Calculated properties

The reaction HfCl* + F* + SiCl4(g) → HfCl2* + SiFCl3(g) at a top Hf atom (originally bonded to 6 F; already out on the surface, 6.3 Å from its lattice site) on HfO₂(1̄11) (monoclinic, fluorinated surface, 18.3 F/nm²) (for a reconstructed variant of the surface, lateral cell area 1.31 nm²) was studied in ωB97M-V//r2SCAN+rVV10 (remark: not checked against measurements; the surface has many rebuilt forms, and lower ones may exist; the surface is metastable, as it has a lower form), where its reaction energy of the ligand's uptake equals -0.29 eV.